Computed values

Within r²SCAN, Cl substituting for Si at the coincidence interface of B20 CoSi(001) with Ta-terminated WC-type TaN(0001) (most energetically favourable site, 1 impurity atom per 1.54 nm², cell matching 8:21, misorientation 0°, strain on TaN -0.5%/-1.5%) (remark: an idealized interface, with no sites tried inside the TaN; the host has moments that may be an artifact; the interface was relaxed in a higher electronic state) is found to have a solute-to-nearest-Co distance for the Cl solute of 2.07 Å, a solute-to-nearest-Ta distance for the Cl solute of 2.40 Å, a solute-to-nearest-Si distance for the Cl solute of 2.75 Å, a Bader charge of the Cl solute of -0.67 e, a magnetic moment of the Cl solute (Hirshfeld) of 0.00 Bohr magnetons and an atomic volume of the Cl solute (Voronoi) of 13.5 Å^3. Cl on the Co site at the coincidence interface between B20 CoSi(001) and N-terminated TiN(111) (most energetically favourable site, 1 impurity atom per 1.15 nm², cell matching 6:15, misorientation 0°, strain on TiN 1.5%/-2.4%) was studied in r²SCAN (remark: an idealized interface, with no sites tried inside the TiN; may not be fully relaxed; the host has moments that may be an artifact; the interface was relaxed in a higher electronic state), where its solute-to-nearest-Co distance for the Cl solute equals 2.15 Å, its solute-to-nearest-Si distance for the Cl solute equals 2.28 Å, its solute-to-nearest-N distance for the Cl solute equals 2.37 Å, its Bader charge of the Cl solute equals -0.68 e and its atomic volume of the Cl solute (Voronoi) equals 14.4 Å^3.